Compound	System	Theory	Remark	Enthalpy at 298 K with respect to the infinitely separated reactants [kJ/mol]
pre-reaction complex of the gas-phase insertion MoI4 + SiH2 → Mo(SiH2I)I3	total spin 1	PW6B95-D3(BJ)//ωB97X-D3(BJ)	not checked against measurements	-122.6
post-reactive complex in the gas-phase abstraction reaction of CoH(PF3)4 with OH to give Co(PF3)4 and H2O	doublet state	PBE0-D3(BJ)//ωB97X-D3(BJ)	not checked against measurements	-229.9
intermediate minimum on the potential energy surface for the gas-phase ligand exchange RuF5 + Al(CH3)2Cl → RuClF4 + Al(CH3)2F	quartet, with both the old and the new bonds	ωB97M-V//ωB97X-D3(BJ)	not checked against measurements	-248.0
the reactant complex of the gas-phase protolysis NbCl2F3 + HCl → NbCl3F2 + HF	singlet	ωB97M-V//ωB97X-D3(BJ)	not checked against measurements	-18.1